First-principles data

* the transition state of the gas-phase protolysis Ta(OH)F4 + H2O → Ta(OH)2F3 + HF, singlet path: ωB97X-D3(BJ) bond-breaking Ta···F distance 2.88 angstrom, Ta-F Mayer bond order (breaking bond) 0.13, bond-breaking H···O distance 1.73 angstrom, H-O Mayer bond order (breaking bond) 0.08, r_Ta–O (forming bond) 1.95 angstrom, Mayer bond index for the forming Ta-O bond 0.99
* gaseous TiF4(OMe2), name: (dimethyl ether)tetrafluorotitanium: G0W0@ωB97X-D3(BJ)//ωB97X-D3(BJ) (remark: not checked against measurements) vertical ionization energy from occupied level 1 (counted from the HOMO, degenerate levels as one) 11.9 eV, vertical ionization energy from occupied level 2 (counted from the HOMO, degenerate levels as one) 13.7 eV, vertical ionization energy from occupied level 3 (counted from the HOMO, degenerate levels as one) 14.2 eV, vertical ionization energy from occupied level 4 (counted from the HOMO, degenerate levels as one) 14.3 eV, vertical ionization energy from occupied level 5 (counted from the HOMO, degenerate levels as one) 14.7 eV, vertical ionization energy from occupied level 6 (counted from the HOMO, degenerate levels as one) 15.0 eV
* the reaction 3 MoF6(g) + 7 SiH3CH3(g) → Mo3Si(s) + 6 SiF3CH3(g) + 21/2 H2(g) + CH3(g): RPBE//rev-vdW-DF2 (remark: this method missed its lab check, putting depositions too far uphill) ΔE_rxn (electronic) -17.97 eV, ΔrG at 200 °C, pi = 1 bar for every gas -22.23 eV, ΔrG at 300 °C, pi = 1 bar for every gas -23.04 eV, ΔrG at 400 °C, pi = 1 bar for every gas -23.87 eV
* F-covered monoclinic ZrO₂(-111), 18.0 F atoms/nm², reaction Zr* + F* + H(Me2amd)(g) → Zr(Me2amd)* + HF(g) (Me2amd = N,N'-dimethylacetamidinate) at a top Zr atom (originally bonded to 6 F; already out on the surface, 6.4 Å from its lattice site), rebuilt surface structure, A_cell = 1.33 nm²: ωB97M-V//r2SCAN+rVV10 (remark: not checked against measurements; includes a rearrangement of the surface; the surface has many rebuilt forms, and lower ones may exist; the surface is metastable, as it has a lower form) energy change on ligand uptake -0.30 eV
* clean GaAs(001)-β2(2×4), reaction PH2C(CH3)3(g) → PHC(CH3)3* + H* (dissociative adsorption) at the two atoms of one dimer (bare As and bare As), the dimer is a top one, 2.55 nm² cell: ωB97M-V//r2SCAN+rVV10 (remark: r2SCAN+rVV10 missed its lab check on barriers; the adsorbed state is at another site) barrier height referenced to the adsorbed state 2.05 eV
* aqueous cleavage of the Si-O bond of Si(OH)3-OAl(OH)3⁻ (a cluster model of a silicate of Al) by HF with H3O⁺, 3 more waters included explicitly, 1 mol dm⁻³ etchant with its components already associated, proceeds associatively: PBE0-D3(BJ)/SMD//B3LYP-D4 (remark: this method missed its lab check; the metal has fewer neighbors than in many solids, so may react far more easily than its film; the metal may hold too few waters; forms with a further bridge, which can be much lower, were left out) Gibbs energy of activation at 25 °C taken as the largest increase from the reactants or any preceding minimum 47.8 kJ mol⁻¹, log10(k_Eyring/s⁻¹) per bond at 25 °C with 1 mol/L pre-associated etchant 4.4
* the reaction HCHO* → CH2* + O* on Mo(110) precovered with 2.3 (Cp) per nm², 1.75 nm² cell: rev-vdW-DF2 (remark: this method missed its lab check on clean surfaces' barriers; any barrier to entering the layer is left out) transition-state energy relative to the gas-phase reactant -1.92 eV
* reaction Cu(hfac)2* → Cu(CF3C(O)CC(CF3)O)(hfac)* + H* on Al-terminated θ-CuAl2(001) precovered with 2.7 C2H5 per nm², 1.83 nm² cell, hfac: hexafluoroacetylacetonate: r2SCAN+rVV10//rev-vdW-DF2 (remark: the same calculation in rev-vdW-DF2 missed its lab check on clean surfaces' barriers; the surface itself rearranges; a lower path, on which other bonds change too, may exist; it binds differently on the clean surface; further bonds break past the saddle) difference in gas-referenced transition-state energy between the covered and clean surfaces (covered − clean) 0.58 eV
* an extra He atom in amorphous Ru50Ta50, mean over cells, without zero-point energy: RPBE on rescaled r2SCAN geometries (remark: not checked against measurements; a site's energy may be too low, if the glass itself settled; for H in metallic glasses such barriers are mostly above the measured ones; a learned potential made the glass) diffusion activation energy ED 1.40 eV
* O-substituted 4H-SiC (P63mc, 6.25% of C atoms replaced, dopant density 3.0×10²¹ cm⁻³), periodic array of neutral dopants, site beside 4 Si (hexagonal), at the undoped r2SCAN lattice, lowest competing form, moved to the site beside 4 Si (quasi-cubic), site symmetry m: r2SCAN (remark: not checked against measurements) energy relative to the preferred form with site symmetry m 0.21 eV, ⟨dNN⟩ around O 2.143 angstrom, length of the shortest bond to oxygen 1.717 angstrom, largest distance from O to a nearest neighbor 2.605 angstrom, O displacement from the substitutional site 0.21 angstrom
* Al(CH3CH(CH2)CH3) adsorbed on Al-terminated D023-ZrAl3(110): rev-vdW-DF2 adsorbate net charge from Bader charge analysis -0.09 e, ΔWF on adsorption, 1.47 nm² per adsorbate -0.21 eV, ω_max of the adsorbate (harmonic) 3003 cm-1
* indium gallium oxide (amorphous, 2 In per 1 Ga), O atom (bonded to 3 In and 1 Ga; 3.65 Å from the defect) at interstitial H (charge +1; as a hydroxyl; nearest metals In at 2.5 Å, Ga at 2.6 Å, In at 2.6 Å, Ga at 2.8 Å and In at 2.8 Å): r2SCAN (remark: such values missed their lab check; a learned potential made the glass) nuclear quadrupole coupling constant C_Q of ¹⁷O -3.17 MHz, ηQ 0.34